Calculated properties

According to DD-PBE0 on HSE06 geometries, O replacing N (O_{N}) in beta-trisilicon tetranitride (charge -2, spin 1/2, on the N site with 3 Si at a mean 1.74 Å, about C1 symmetry, nucleus: N with 3 Si at 1.71 to 1.82 Å, 4.45 Å from the atom with the most spin) (remark: this charge is never the stable one) has an isotropic ¹⁴N hyperfine coupling a of 25.4 MHz, an axial ¹⁴N hyperfine coupling b (A∥ = a + 2b) of 2.11 MHz, a quadrupole coupling eQVzz/h of ¹⁴N of -2.08 MHz and a net spin on the atom (in its Voronoi cell) of 0.048 electrons.

According to DFT-HSE06, the vacancy-Si pair (V_{Ga}–Si_{Ga}) in wurtzite gallium mononitride [P6₃mc] (charge -1, spin 1/2, about C1 symmetry, nucleus: N with 4 Ga at 1.95 to 1.96 Å, 2.97 Å from the atom with the most spin) has an isotropic ¹⁴N hyperfine coupling a of 5.12 MHz, an axial ¹⁴N hyperfine coupling b (A∥ = a + 2b) of 2.03 MHz, a quadrupole coupling eQVzz/h of ¹⁴N of 0.06 MHz, a net spin on the atom (in its Voronoi cell) of 0.035 electrons, a net s spin on the atom (in its PAW sphere) of 0.002 electrons and a net p spin on the atom (in its PAW sphere) of 0.026 electrons.